Simulation summary

Compound; Space group; System; Theory; Remark; Result
hexagonal ZnO (P63mc) with Br substituting for 6.25% of the O atoms (2.6×10²¹ cm⁻³); -; periodic array of neutral dopants, at the undoped r2SCAN lattice, no spin-orbit coupling; TASK on r2SCAN geometries; the same calculation in HSE06 missed its lab check; "calculated Eg(charged) − Eg(neutral) for the undoped host with as many extra electrons in jellium -0.145 eV; optical band gap widening (undoped host, same electron concentration, jellium background) 1.833 eV; m*_opt (undoped host + jellium, same electron concentration) 0.556 mₑ; bare plasma energy of the jellium-doped host at the same electron density 2.56 eV"
Si(OSiH₃)F₂-OSiH₃ + NH₄⁺/F⁻ (aqueous Si–O cleavage, SiO₂ cluster model); -; 3 further explicit waters, etchant at 1 mol/L, its parts already together, associative path; r2SCAN-D4/SMD//B3LYP-D4; this method missed its lab check; "reactant-complex free energy at 25 °C, referenced to the free reactants 14.0 kJ mol⁻¹; free energy of intermediate 1 (adduct) at 25 °C with respect to the separated reactants -6.8 kJ mol⁻¹; ΔG‡(TS2) with respect to the separated reactants for Si–O bond formation at 25 °C 18.1 kJ mol⁻¹; relative free energy at 25 °C of the adduct formed as the second intermediate, with the sum of the isolated reactants set to zero 3.3 kJ mol⁻¹; TS3 Gibbs energy vs. free reactants (3 H transfers, 25 °C) 28.8 kJ mol⁻¹; Int3 adduct free energy vs. free reactants (25 °C) 27.6 kJ mol⁻¹"
amorphous Ga2O3; -; "O atom (bonded to 3 Ga; 3.04 Å from the defect) at an O vacancy holding one H (charge -1; as H on metal; the missing O was bonded to 3 Ga; nearest metals Ga at 1.6 Å, Ga at 1.9 Å, Ga at 2.4 Å, Ga at 3.2 Å and Ga at 3.5 Å)"; r2SCAN; "such values missed their lab check; a learned potential made the glass; metals trap two of the electrons, and in HSE06 such forms are almost never as stable as charge +1"; "¹⁷O C_Q 5.40 MHz; EFG asymmetry parameter η 0.74"
SiMe2(NMe2)2 adsorbed on hydroxylated α-Al2O3(0001), with 15.3 bridging OH per nm²; -; coverage 0.73 per nm², intact; r2SCAN+rVV10; -; "surface distortion energy 0.05 eV; distortion energy of the adsorbate, E_dist,ads 0.29 eV; ΔE_int of the deformed adsorbate and slab -1.17 eV; nonlocal dispersion component of E_ads -0.57 eV"
Mg₄BaGe₃; P4/mmm; r2SCAN structure; r2SCAN; its Fermi surface is small, so slight doping could change this greatly; "specific Sharvin conductance, (001) plane 0.0385 ×10¹⁵ S/m²; specific Sharvin conductance, (100) plane 0.0410 ×10¹⁵ S/m²; specific Sharvin conductance, (110) plane 0.0458 ×10¹⁵ S/m²; specific Sharvin conductance, (101) plane 0.0428 ×10¹⁵ S/m²; specific Sharvin conductance, (111) plane 0.0454 ×10¹⁵ S/m²"
vapor-phase elimination of atomic Br from COBr₂ to give COBr; -; -; B2GP-PLYP-D3(BJ)//ωB97X-D3(BJ); not checked against measurements; bond cleavage energy at 0 K 2.33 eV
F-transfer step from adsorbed AlH₂F to the Mo(110) surface, AlH₂F* → AlH₂* + F*; -; -; harmonic transition-state theory on RPBE//rev-vdW-DF2; -; "log₁₀ of the forward rate constant kf (s⁻¹) at 200 °C 0.0; log₁₀ of the forward rate constant kf (s⁻¹) at 300 °C 2.2; log₁₀ of the forward rate constant kf (s⁻¹) at 400 °C 3.8; log10 of the backward rate constant in site⁻¹ s⁻¹ at 300 °C and unit coverages 10.2; reactive sticking coefficient at 300 °C (log10) 0.0"
OH⁻-induced splitting of Ga(OH)₂(H₂O)-AsH₂ (GaAs model cluster) at its Ga–As bond under aqueous conditions; -; 1 further explicit water, etchant at 1 mol/L, hydrolysis; ωB97M-V/SMD//B3LYP-D4; "this method missed its lab check; includes the metal's uptake of water; the metal may hold too few waters; with so few waters the separated reactants lie too high, so the etchant seems too reactive"; "reactant-complex free energy at 25 °C, referenced to the free reactants -67.5 kJ mol⁻¹; G(TS1) − G(separated reactants) for Ga-O formation and Ga-As cleavage at 25 °C 21.7 kJ mol⁻¹; Gibbs energy of the intermediate relative to the separated reactants (with the bond broken and no new group other than water on the metal, 25 °C) 7.2 kJ/mol; Gibbs energy ΔG of the post-reactive complex relative to the reactants at infinite separation (25 °C) -68.8 kJ mol⁻¹"
self-trapped holes (a peroxide at charge +2) in amorphous In-Ga-Zn oxide (In:Ga:Zn = 5:1:6); -; on atoms within a few Å of an O site at the top of the valence band, originally bonded to Zn at 1.96 Å, Zn at 1.98 Å, Zn at 2.00 Å, In at 2.15 Å; HSE06; "a learned potential made the glass; not checked against measurements, and a related check on crystals missed; one site in one model"; "transition level (0/+2) below Ec 1.42 eV; transition level (0/+2) above Ev 0.80 eV"
Cu; Fm3̄m; carbon interstitial migration, under 1 bar each of CH4 and H2, as if the solution stayed dilute and no compound formed; r2SCAN+rVV10 + harmonic transition-state theory on rescaled r2SCAN geometries and vibrations; the same calculation in r2SCAN missed its lab check on diffusivities; "log₁₀ of the permeability Φ (atoms m⁻¹ s⁻¹) at 100 °C -34.5; log₁₀ of the permeability Φ (atoms m⁻¹ s⁻¹) at 400 °C -6.4; log₁₀ of the permeability Φ (atoms m⁻¹ s⁻¹) at 800 °C 6.9"
Cl on S's site in free-standing monolayer PdS2 (pentagonal); -; -; dielectric-dependent range-separated hybrid r2SCAN; such values missed their lab check; "donor level (0/+1) above Ev 0.11 eV; donor level (0/+1) below Ec 2.65 eV; Fermi-level position of the +1/0 charge-state transition, with the vacuum level as zero -6.42 eV; acceptor level (−1/0) above Ev 2.06 eV; acceptor level (−1/0) below Ec 0.70 eV; Fermi-level position of the 0/-1 charge-state transition, with the vacuum level as zero -4.47 eV"
P substituting for N at the 180° domain wall on (101̄0) in wurtzite GaN; -; the zigzag inversion boundary IDB*, charge 0, one defect per 99 Å² of wall; r2SCAN+rVV10; not checked against measurements; "E_bind (defect–wall, positive when attractive) 0.018 eV; magnitude of ΔE between the domains on either side of the wall 0.000 eV"
Ru(0001) (clean surface); -; "surface Ru atom (bonded to 9 Ru, and to 2 C of the adsorbate; 0.1 Å above the adsorbate-free surface's top heavy atom; one of 2 alike) beside reacted thiophene (rearranged), coverage 0.99 per nm²"; r2SCAN+rVV10; other products may be lower; "min. Ru-Ru bond distance 2.63 Å; longest Ru–Ru bond length 2.78 Å; distance from Ru to the nearest C atom of the adsorbate 2.16 Å; distance from Ru to its farthest bonded C neighbour in the adsorbate 2.38 Å"
reaction CH3NH2* → CH2NH2* + H* on Si-terminated ZrSi2(021) (axes c < a < b); -; -; harmonic transition-state theory on r2SCAN+rVV10//rev-vdW-DF2; the same calculation in rev-vdW-DF2 missed its lab check on barriers; "log₁₀ of the forward rate constant kf (s⁻¹) at 200 °C 1.4; log₁₀ of the forward rate constant kf (s⁻¹) at 300 °C 3.2; log₁₀ of the forward rate constant kf (s⁻¹) at 400 °C 4.6; log10 of the backward rate constant in site⁻¹ s⁻¹ at 300 °C and unit coverages -4.1; reactive sticking coefficient at 300 °C (log10) -4.3"
clean GaAs(001)-β2(2×4); -; reaction GaCl(g) → GaCl* (adsorption of a growth species), 2.55 nm² cell; RPBE//r2SCAN+rVV10; not checked against measurements; E_ads (negative for exothermic adsorption) -0.48 eV
an adatom of Sb on free-standing monolayer 1T-SnSe2; -; -; HSE06; such sites, shapes and spins missed their lab check; "μ_spin, net, at charge +2 1 Bohr magnetons; dNN(Sb–Se), q = +2 2.59 Å; Sb atom height h relative to the outer atomic plane of the sheet at charge +2 1.58 Å; Bader net charge on antimony in charge state +2 1.05 e; μ_spin, net, at charge +1 0.0 Bohr magnetons; dNN(Sb–Se), q = +1 2.74 Å"
the reaction MoCl5* + SiCl3* → MoCl4* + SiCl4* on Si-terminated Mo3Si(110); -; -; harmonic transition-state theory on optB88-vdW//rev-vdW-DF2; "the same calculation in rev-vdW-DF2 missed its lab check on barriers; a lower minimum than the products' lies just after the saddle"; log10 of the backward rate constant in site⁻¹ s⁻¹ at 300 °C and unit coverages 12.6
bond scission of adsorbed SiCl₃CH₃ that gives CH₃* and SiCl₃* on Si-terminated C54-type TiSi₂(111); -; -; RPBE//rev-vdW-DF2; -; transition-state energy relative to the gas-phase reactant 2.58 eV
MoBr₄* + Si* -> MoBr₃* + SiBr* step on the Si-terminated tetragonal MoSi₂(112) slab; -; -; RPBE//rev-vdW-DF2; a lower path, on which other bonds change too, may exist; ΔE‡ from the separately adsorbed reactants 1.01 eV
acetic acid adsorbed on fluorinated monoclinic HfO2(001), with 7.6 bridging F per nm²; -; coverage 0.95 per nm², intact; r2SCAN+rVV10; "one of several forms of this termination; the surface is metastable, as it has a lower form"; "total Bader charge summed over the adsorbate atoms, net of nuclear charge 0.03 e; ΔE_vac on adsorption -0.83 eV"
otherwise H-passivated (111) surface of Si; -; "band of the Si-Ge stretch of GeH3 bonded to Si (mixed with the motion of the slab's own bonds; one mode per cell) at the reacting site after the step GeH4(g) → GeH3* + H* (at two neighbouring top atoms (bare Si and bare Si)), 1.2 nm² cell"; rev-vdW-DF2; "not checked against measurements; the product may have lower forms; less sure, as it couples to atoms that were held"; IR intensity per cell with the field normal to the surface 0.1 km/mol
third transition state in the aqueous cleavage of the Si-C bond of SiF3-CH3 (a cluster model of a low-k organosilicate) by water (helped by ethylenediamine); -; "3 further explicit waters, etchant at 1 mol/L, associative path; at this point: Si-C breaks and H transfer"; ωB97M-V/SMD//B3LYP-D4; -; "WBI of the Si–C bond to the leaving group 0.26; intrinsic atomic orbital partial charge on the central silicon atom 1.92 e; leaving C atom charge (IAO) -0.95 e"
wurtzite Al0.67Sc0.33N with B on 8.33% of the cation sites; -; (0001) film at 0% biaxial strain, one quasi-random Al28Sc16B4N48 cell; r2SCAN+rVV10; -; "mean Bader charge on Al atoms 2.49 e; mean Bader charge on Sc atoms 1.89 e; mean Bader charge on B atoms 2.25 e; mean Bader charge on N atoms -2.27 e"
normal Al-O bond near the interface of a-Al₂O₃ on a-In₃GaZn₂O₈; -; 0.0 Å into the amorphous Al2O3 from interface 1, total charge 0, reaction: among the atoms of Al-O + H2, a step that breaks In-O, In-O, Zn-O, O-Al, O-Al, Al-O and H-H and forms Ga-H, Ga-O, In-H, Zn-O, Zn-O, O-Al, O-H and Al-O; HSE06 + transition-state theory with a kT/h prefactor; "one path at one site in one model; a more direct path may be much lower; may include a change elsewhere in the stack; more than one step, with one saddle converged; not checked against measurements"; "log10 kf (kf in s⁻¹, ZPE-corrected) at 125 °C -19.0; log10 kf (kf in s⁻¹, ZPE-corrected) at 400 °C -5.7; log10 of the ZPE-corrected reverse rate constant in s⁻¹ at 125 °C -13.6; log10 of the ZPE-corrected reverse rate constant in s⁻¹ at 400 °C -2.6"